Nb4ZnSnC2 [P-6m2, No. 187], Cu_Zn defect, 1 in 4
functional: HSE06
density of states within about 0.4 eV of the Fermi level: 0.373 states/eV per atom

(101)-oriented Ti4NbGa3 surface [I4/mcm, No. 140], 4.5 Å film
functional: PBEsol
mean distance to the nearest neighbour: 2.586 Å
distance between the film's outermost nuclei: 3.017 Å
shortest distance between two atoms: 2.453 Å

FeCoPd2 [I4/mmm, No. 139]
functional: PBEsol
elastic constant C12: 182.2 GPa
elastic constant C13: 155.0 GPa
elastic constant C33: 300.5 GPa
elastic constant C44: 123.0 GPa
largest spin moment on one atom: 3.032 μB
Poisson's ratio (Hill average): 0.295

ZrCo4Au [F-43m], neutral Au vacancy, 24-atom cell, from the pure elements
functional: r2SCAN
formation energy: 2.33 eV

(001)-oriented Hf3TiIn surface [Cmcm, No. 63], 8.7 Å film
functional: PBEsol
work function: 4.04 eV

InGa2TeSe2 [P3m1], P substituting for Te (site 2 of 2), 1 in 8
functional: PBEsol+D3(BJ)
remark: doubtful: it includes the strain energy of another functional's geometry
substitution energy: 0.87 eV

SbBrCl3 [P1], S substituting for Br (site 1 of 2), 1 in 6
functional: r²SCANh
calculated widest gap near the Fermi level: 1.955 eV
calculated gap between filled and empty levels: 1.927 eV
net spin moment of the cell: 1 μB
largest spin moment on one atom: 0.548 μB

ZrSeTe [Cm], As substituting for Te (site 1 of 4), 1 in 12
functional: SG4
remark: doubtful: it includes the strain energy of another functional's geometry
substitution energy: 0.92 eV

MgRhCo2C [P4/mmm, No. 123], V_Rh⁰ defect, 30-atom cell
functional: PBEsol
mean outward shift of the defect site's first shell of neighbours: -0.179 Å
largest shift of a host atom: 0.228 Å

ScHfCoZn [P4mm]
functional: PBEsol
formation energy: -0.34 eV per atom

RbIO2F2 [Pca21], (100) surface, 12.7 Å film
functional: r2SCAN
surface energy: 0.23 J/m²

Ga2AlAs3 [R3, No. 146], Cd_Al defect (site 2 of 2), 1 in 4
functional: PET-OMat-S (machine-learned potential)
substitution energy: 1.17 eV

InAu2Sb [P4/mmm, No. 123]
functional: r2SCAN
density of states within about 0.2 eV of the Fermi level: 0.370 states/eV per atom
mean Fermi velocity: 11.15 10⁵ m/s

(100)-oriented BaSF surface [C2/m, No. 12], 8.8 Å film
functional: HSE12s
ionization energy: 3.80 eV

Ti2Co [I4/mmm, No. 139]
functional: HSE06
remark: doubtful: it includes the strain energy of another functional's geometry
formation energy: -0.31 eV per atom

SrLaIr2Ge4 [Amm2], (010) surface, 6.6 Å film
functional: HSE06
remark: doubtful: it includes the strain energy of another functional's geometry
surface energy: 1.21 J/m²

In3GaSe4 [Cm], Zn substituting for In (site 3 of 3), 1 in 12
functional: LDA
remark: doubtful: it includes the strain energy of another functional's geometry
substitution energy: 0.46 eV

La2Ir2Al3 [C2/m]
functional: r2SCAN
mean distance from Al to its 6 nearest neighbours: 2.677 Å

Nb13W3 [Amm2, No. 38], V_Nb⁰ defect (site 3 of 7), 32-atom cell, Nb-rich
functional: optPBE-vdW
remark: doubtful: it includes the strain energy of another functional's geometry
formation energy: 3.04 eV

(100)-oriented YMn2Ge2 surface [I4/mmm, No. 139], 3.9 Å film
functional: r2SCAN
magnetic moment: 1.71 μB per atom

HgZn2S3 [Pmm2, No. 25], V_Zn⁰ defect (site 2 of 3), 48-atom cell, from the pure elements
functional: PET-OMat-S (machine-learned potential)
formation energy: 3.30 eV

Ca2AgZn3Sn4 [P-4m2, No. 115], V_Sn⁰ defect (site 1 of 3), 30-atom cell
functional: r2SCAN
remark: doubtful: a label or description may not fit the structure that was computed
density of states within about 0.4 eV of the Fermi level: 0.327 states/eV per atom

ramsdellite TiO2 [Pnma, No. 62]
functional: HSE06
calculated widest gap near the Fermi level: 4.134 eV
calculated gap between filled and empty levels: 4.134 eV
measured: TiO2 (tetragonal): band gap 3.1 eV

(11-20)-oriented Hf4BiAsP2 surface [P-6m2, No. 187], 7.5 Å film
functional: r2SCAN
surface energy: 1.62 J/m²